DFT (PBEsol) predicts that YTi2NbO8 (I-4) has a directionally averaged hole effective mass (harmonic mean) of 1.820 m₀.
PBE+D3(BJ) predicts that GaS (R-3m) (+2.4% biaxial strain in the (0001) plane) has a directionally averaged hole effective mass (harmonic mean) of 0.310 m₀, an E(ε) − E(0) of 9.093 meV/atom and a ⟨σ_∥⟩ (tension positive) of 2.822 GPa.
DFT-LDA gives stannite Cu2ZnSiS4 (I-42m) a directionally averaged hole effective mass (harmonic mean) of 0.468 m₀.
DFT (PBEsol) predicts that monoclinic ordered Cs0.5Rb0.5Ga3 (Cm, monoclinic) (remark: doubtful: the gap is so narrow that the bands may be inverted) has a directionally averaged hole effective mass (harmonic mean) of 0.163 m₀.
revPBE+D3(BJ) predicts that monoclinic ordered CuIn0.5Ga0.5O2 (P2/m, monoclinic) (-3% uniaxial strain along [100]) (remark: doubtful: the gap is so narrow that the bands may be inverted) has a directionally averaged hole effective mass (harmonic mean) of 1.134 m₀.
DFT (PBEsol) predicts that rhombohedral BiNbLi2O6 (R-3, rhombohedral) (+2.25% biaxial strain in the (0001) plane) (remark: doubtful) has a directionally averaged hole effective mass (harmonic mean) of 2.244 m₀.
mBJ predicts that monoclinic SnZrO4 (C2, monoclinic) (remark: doubtful) has a directionally averaged hole effective mass (harmonic mean) of 4.445 m₀.
vdW-DF predicts that rhombohedral MgPbSeTe (R3m, rhombohedral) has a directionally averaged hole effective mass (harmonic mean) of 0.324 m₀.
DFT (PBEsol) gives monoclinic ordered MgGe0.5Si0.5N2 (Pc, monoclinic) (-0.8% uniaxial strain along [100]) a directionally averaged hole effective mass (harmonic mean) of 1.496 m₀, an E(ε) − E(0) of 0.590 meV/atom and a uniaxial normal stress (compression negative) of -1.986 GPa.
PW91 gives YGaAl2N4 (P3m1) (on the lattice of ScGaAl2N4) a directionally averaged hole effective mass (harmonic mean) of 0.803 m₀.
r2SCAN meta-GGA predicts that matlockite-type SrFBr (P4/nmm) (remark: doubtful) has a directionally averaged hole effective mass (harmonic mean) of 1.286 m₀.
PBE+D3(BJ) predicts that Sn3S4Se2 (P-3m1) has a directionally averaged hole effective mass (harmonic mean) of 0.584 m₀, an isotropic shear modulus μ (Hill approximation) of 21.79 GPa, an isotropic Young's modulus in the Voigt–Reuss–Hill (VRH) scheme of 54.08 GPa, a C11 of 117.0 GPa and a C12 of 31.63 GPa.
DFT-LDA predicts that orthorhombic ordered PbHf0.5Zr0.5S3 (Pmm2, orthorhombic) has a directionally averaged hole effective mass (harmonic mean) of 0.669 m₀.
RPBE predicts that tetragonal ordered Ba0.5Sr0.5TiO3 (P4/mmm, tetragonal) (-1.2% uniaxial strain along [100]) (remark: doubtful) has a directionally averaged hole effective mass (harmonic mean) of 1.202 m₀.
vdW-DF-cx predicts that GeSiO4 (C2) (-2.4% biaxial strain in the (001) plane) has a directionally averaged hole effective mass (harmonic mean) of 3.284 m₀.
WC gives trigonal ordered Mg2Ge0.5Si0.5O4 (P3m1, trigonal) a directionally averaged hole effective mass (harmonic mean) of 3.690 m₀.
r2SCAN meta-GGA gives orthorhombic Ca2Sr2As2O (Cmm2, orthorhombic) a directionally averaged hole effective mass (harmonic mean) of 0.410 m₀.
DFT (PBE) predicts that tetragonal ordered Hf0.25Zr0.5Ti0.25O2 (P-42m, tetragonal) (-0.75% biaxial strain in the (001) plane) (remark: doubtful) has a directionally averaged hole effective mass (harmonic mean) of 2.529 m₀.
revTPSS gives CSi3O8 (Cmmm) a directionally averaged hole effective mass (harmonic mean) of 1.430 m₀.
revPBE+D3(BJ) predicts that Rb2Te (P63/mmc) (at 1.5 GPa) has a directionally averaged hole effective mass (harmonic mean) of 0.479 m₀.
LAK predicts that tetragonal NbTaMgO6 (P-42_1m, tetragonal) has a directionally averaged hole effective mass (harmonic mean) of 2.013 m₀.
DFT (PBE) predicts that orthorhombic ordered Cd0.2Zn0.8S0.2Se0.8 (Imm2, orthorhombic) (+3.6% shear strain between [001] and [100]) has a directionally averaged hole effective mass (harmonic mean) of 0.253 m₀.
PBE+D3 gives orthorhombic Ag5PS4Cl2 (Amm2, orthorhombic) (+3% uniaxial strain along [001], other dimensions held) a directionally averaged hole effective mass (harmonic mean) of 1.481 m₀.
PBE+D3(BJ) predicts that monoclinic As4P3Cl3 (Pc, monoclinic) has a directionally averaged hole effective mass (harmonic mean) of 1.632 m₀.